DFT-PBE run on GeSnSi4N8 [Pm] (remark: doubtful) finished: directional harmonic mean hole mass ⟨1/mh*⟩⁻¹ = 1.418 m0